Computed values

thenardite (Na₂SO₄) (Fddd) / r2SCAN / calculated energy gap: 5.94 eV
TaBO₄ (I4̄) / HSE06 / calculated energy gap: 6.45 eV
U3BiN (Pm-3m) / r2SCAN / calculated energy gap: 0.00 eV
TlLaTe₂ (R3m) / HSE06 / calculated energy gap: 1.52 eV